compound, symmetry, functional, remark, formation energy per atom [eV/atom]
Rb2LiGaF6, "Fm-3m, no. 225", SevenNet-0 (machine-learned potential), -, -2.81
LaNiGe, "P4/nmm, no. 129", r²SCAN+rVV10, -, -0.72
TiRu2RhAl2, "Cmmm, no. 65", LAK, doubtful: it includes the strain energy of another functional's geometry, -0.94
Te3SeO8, "Pm, no. 6", DFT-LDA, doubtful: it includes the strain energy of another functional's geometry, -1.10
Mn2GeSiAs4, "I-4, no. 82", LAK, not the ground state; doubtful: it includes the strain energy of another functional's geometry, -0.20
YAg2GaSi, Cmcm, BEEF-vdW, -, -0.32
Hg4Br5ClI2, "Fmm2, no. 42", HSE06+D3(BJ), -, -0.71
Mg2AlB6, R-3m, PET-OMAD-S (machine-learned potential), -, -0.13
Ba2Ta2O7, "Imma, no. 74", r2SCAN meta-GGA, -, -3.25
CuZnAs, "P6_3mc, no. 186", DFT-LDA, doubtful: it includes the strain energy of another functional's geometry, -0.01
Al4CSO3, "Cmc2_1, no. 36", HSE06 hybrid DFT, -, -2.05
SrMgInAl2, "Imm2, no. 44", DFT (PBEsol), -, -0.25
Cd2HgZnTe4, Pm, SCAN+rVV10, doubtful: it includes the strain energy of another functional's geometry, -0.35
CoPd3Si8, "Cmmm, no. 65", HSE06 hybrid DFT, -, -0.27
YCd2AsO6, "R3, no. 146", HSE06 hybrid DFT, -, -1.82
Mg3ZnO4, "C2/m, no. 12", r2SCAN meta-GGA, -, -2.67